Computed values

- interstitial O near the interface of SiO2 on 4H-SiC(11-20), 0.8 Å into the amorphous SiO2 from interface 1, bonded to 2 Si at charge +1, bonded to 2 Si at charge -2: r²SCAN (remark: one site in one model; its rebonding leaves an atom further out short of a bond; the defect moves or rebonds away from this site; not converged with the cell's size; its depth differs with its charge; the same calculation in HSE06 missed its lab check) thermodynamic charge-state transition energy (-1/-2) measured from the valence band top of 4H-SiC 1.28 eV